First-principles data

We ran r²SCAN+rVV10 on the band of the antisymmetric deformation of CH3 bonded to Si (6 modes per cell) at the reacting site before the step O-SiMe3* + Si2Cl6 → O-Si(SiCl3)Cl2* + SiMe3Cl (earlier: SiMe3(NMe2) binds at O-H and loses NMe2 as HNMe2; SiCl3 = trichlorosilyl) on α-cristobalite SiO2(101) slab bearing 4.9 single silanols (≡Si-OH) per square nanometer of surface (supercell cross-section 1.6 nm²) (remark: such values missed their lab check in r2SCAN+rVV10) and found that its intensity-weighted band center in the harmonic approximation is 1455 cm⁻¹ and its ω_harm (D in place of H) is 1049 cm⁻¹.